{"compound": "the sublimation 1/3 Ag3(C5HF6N2)3(s) → AgC5F6HN2(g) (C5HF6N2 has SMILES FC(F)(F)c1cc(C(F)(F)F)[n-]n1)", "system": "molecular crystal, space group P-1, 2 formula units per primitive cell, an ordered model of a disordered crystal", "method": "r2SCAN-D4//rev-vdW-DF2", "remark": "the same calculation in rev-vdW-DF2 missed its lab check on differences between like compounds", "static sublimation energy (no vibrations) [kJ/mol]": 268.5, "sublimation enthalpy at 298 K [kJ/mol]": 260.8}
{"compound": "single H atom on suspended graphene containing a Stone–Wales defect", "method": "HSE06-D3(BJ) on r2SCAN+rVV10 geometries", "remark": "r2SCAN+rVV10 missed the one such barrier measured; bonds of the sheet break open; partly strain, at r2SCAN+rVV10's lattice constant", "energy relative to the free atom (at the transition state for passing through) [eV]": 1.19, "energy relative to ½ H2 (at the transition state for passing through) [eV]": 3.45, "energy relative to an adatom on the pristine sheet (at the transition state for passing through) [eV]": 1.96}
{"compound": "pristine Ir(111)", "system": "ordered monolayer of the sulfonic acid C18H38O3S (R-SO3H → RSO3* + ½ H2, R = octadecyl)", "method": "BEEF-vdW on rev-vdW-DF2 geometries", "remark": "this kind of calculation missed its lab check", "packing density with the lowest energy per molecule (out of 3.93, 4.49 and 5.24) [molecules/nm²]": 3.93}
{"compound": "pristine Ta(110)", "system": "ordered monolayer of the carboxylic acid C13H10O2 (R-COOH → RCOO* + ½ H2, R = biphenyl-4-yl), molecules packed at 4.35 per nm², 2 to a cell", "method": "BEEF-vdW on rev-vdW-DF2 geometries", "remark": "not checked against measurements", "work function of the uncoated surface [eV]": 5.00}
{"compound": "wurtzite GaN", "space_group": "P63mc", "system": "Si on N's site, neutral, 1 unpaired electron, averaged over directions", "method": "HSE06 (partly with r2SCAN force constants) + T-matrix and Boltzmann transport", "remark": "the same calculation in r2SCAN missed its lab check; leaves out scattering by the defect's spin or reorientation; the change in the bonds probably reaches beyond the atoms calculated; rough, as it's largely extrapolated to long waves; from a small supercell, whose images affect the defect strongly", "lattice thermal conductivity at 300 K (1e21 defects/cm³) [W/(m K)]": 21.2}
{"compound": "an O vacancy with added F near the interface of orthorhombic Hf0.5Zr0.5O2(100) on amorphous SiO2", "system": "1.9 Å into the amorphous SiO2 from interface 1", "method": "HSE06", "remark": "one site in one model; a metastable level; this method missed its lab check", "transition level above valence band of orthorhombic Hf0.5Zr0.5O2 (+1/0) [eV]": 4.52, "transition level above valence band of orthorhombic Hf0.5Zr0.5O2 (0/-1) [eV]": 2.14}
{"compound": "MgO (magnesia)", "system": "Na_{Mg}, charge 0, spin 1/2, about Cs symmetry, nucleus: O with 5 Mg at 2.02 to 2.12 Å and 1 Na at 2.21 Å, 3.09 Å from the atom with the most spin", "method": "PBEsol on HSE06 geometries", "remark": "HSE06, which gave the structure, may spread the hole too far; its structure isn't quite that of the measured centre; the sign means little, as η is near 1", "quadrupole coupling eQVzz/h of ¹⁷O [MHz]": -1.33}
{"compound": "hydroxyl-terminated α-Al2O3(0001) at a bridging OH coverage of 15.3 nm⁻²", "system": "C atom (in C4H13AlN; bonded to 3 H and C) of the adsorbed product of the step O-H* + AlH3(NEtMe2) → O-AlH2(NEtMe2)* + H2, areal coverage of 0.73 per square nanometer", "method": "r2SCAN+rVV10", "remark": "the product may have lower forms", "bond length C-H [Å]": 1.09, "bond length C-C [Å]": 1.52, "height above the adsorbate-free surface's top heavy atom [Å]": 3.1}
{"compound": "interstitial hydrogen near the 4H-SiC(1-100)/SiO2 interface", "system": "1.8 Å into the 4H-SiC from interface 2, bonded to 1 Si at charge +1, bonded to 1 Si at charge -1, Fermi level at the VBM of 4H-SiC, against H2 molecules", "method": "HSE06", "remark": "one site in one model; includes a wider rearrangement of the stack; involves a charge that breaks a bond of the interface's own; the defect moves or rebonds away from this site; not checked against measurements", "formation energy (charge 0) [eV]": 1.27, "formation energy (charge -1) [eV]": 3.30}
{"compound": "polar o-Hf0.5Zr0.5O2 with 6.25% of the cations replaced by Er and 1.56% of the O sites left vacant as compensation", "system": "(001) film, 0% biaxial strain, Hf15Zr15Er2O63 SQS cell, homogeneous polarization switching via Pbcm with O crossing the cation planes", "method": "r²SCAN", "remark": "the same calculation in r2SCAN+rVV10 missed its lab check; real films switch at far lower fields", "intrinsic coercive field from the path's steepest slope (forward) [MV/cm]": 18.0, "intrinsic coercive field from the path's steepest slope (backward) [MV/cm]": 17.4}
{"compound": "perovskite-phase SrHfO3 with 2 bismuth substituted for strontium and 1 strontium vacancy for every 8 formula units", "system": "cell relaxed to zero stress, most favorable configuration found, in space group Pm, pseudocubic coordinate system with a ≤ b ≤ c", "method": "LDA", "remark": "not checked against measurements; includes local shifts around the defects", "mean polar displacement of Hf along a [Å]": 0.000, "mean polar displacement of Hf along b [Å]": 0.019, "mean polar displacement of Hf along c [Å]": 0.041}
{"compound": "bixbyite In2O3", "space_group": "Ia-3", "system": "Pd on In's site, charge 0, spin 1/2, on the In site with 6 O at a mean 2.18 Å, about Ci symmetry, nucleus: Pd with 6 O at 2.06 to 2.27 Å, part of the defect and with the most spin", "method": "r2SCAN on HSE06 geometries", "remark": "transition-metal guests' couplings missed their lab check; the orbital term is left out, and may be large", "axial ¹⁰⁵Pd hyperfine coupling b (A∥ = a + 2b) [MHz]": -32.7}
{"compound": "elementary step *N2H4 → 2 *NH2 on Mo(321) in the presence of 2.7 preadsorbed CH2CHCH2 species per nm²", "system": "simulation cell of 1.11 nm² in the surface plane", "method": "harmonic transition-state theory on r2SCAN+rVV10//rev-vdW-DF2", "remark": "the same calculation in rev-vdW-DF2 missed its lab check on clean surfaces' barriers", "log10 of the backward rate constant in s⁻¹ (300 °C, per site at unit coverages)": -19.0}
{"compound": "amorphous Si2N2O terminated with 1.7 NH2, 3.4 OH and 3.4 NH groups per nm²", "system": "etch step (*NH)2(*O)Si(OH) + HCl(g) → (*NH)2SiCl(OH) + *OH (HCl breaking the Si-O back bond), at the silicon atom that originally has 1.62 and 1.66 Å Si-O bonds and 1.70 and 1.73 Å Si-N bonds, losing the 1.66 Å bond, 1.18 nm² per cell", "method": "HSE06-D3(BJ)//r2SCAN+rVV10", "remark": "r2SCAN+rVV10 missed its lab check on barriers; a higher saddle may lie on the way; a proton is already shared or passed in the adsorbed state; its edge-sharing tetrahedra may be unusually reactive; one patch of a glass that a learned potential made; one site of one small amorphous model; the saddle covers only a later part of the step; the surface is metastable, as it has a lower form", "activation barrier (from the adsorbed state) [eV]": 1.84}
{"compound": "surface reaction cyclo[CH2CH2CH2CH2CH2CH2CH2CH2](ads) → cyclo[CH2CH2CH2CH2CH2CH2CH2CH](ads) + H(ads) on Pt(111)", "method": "r2SCAN+rVV10//rev-vdW-DF2", "remark": "not checked against measurements", "reaction energy (each species adsorbed separately) [eV]": -0.21}
{"compound": "amorphous ternary oxide containing indium and gallium in a mole ratio of 1 to 1", "system": "O atom (bonded to 2 In and 1 Ga at 1.87 to 2.19 Å), defect-free quenched configuration #7", "method": "LAK on r2SCAN geometries", "remark": "such values missed their lab check; a learned potential made the glass", "quadrupole coupling C_Q of ¹⁷O [MHz]": 4.43}